Calculated properties

Crystal & System & Theory & Mean length of the stretching bonds [Å] & Cartesian force constant between the bond's two atoms (along the bond) [eV/Å²] & Hydrogen-bond length from H to O [Å] \\
\hline
OH-terminated α-cristobalite SiO2(101) with 4.9 single Si-OH groups per nm² & band of the O-H stretch of weakly hydrogen-bonded OH bonded to Si (the higher in wavenumber of 2 such; 2 modes per cell) at the reacting site before the step O-SiMe3* + ZrCl4 → O-ZrCl3* + SiMe3Cl (earlier: SiMe3(NMe2) binds at O-H and loses NMe2 as HNMe2), 1.6 nm² surface cell & r2SCAN+rVV10 & 0.965 & 48.6 & 2.42 \\